crystal; symmetry; functional; remark; Pb4SSeTe2–Sn4SSeTe2 mixing energy (P4mm endmembers as reference) [meV/atom]
Sn3PbSSeTe2; I4mm; DFT-PBEsol; doubtful: the cell and its end members may not have kept one structure; 2.732
Sn5Pb3S2Se2Te4; I4mm; DFT-r2SCAN; doubtful: it includes the strain energy of another functional's geometry; -5.785
SnPb7S2Se2Te4; I4mm; DFT-PBEsol; doubtful: the cell and its end members may not have kept one structure; -2.929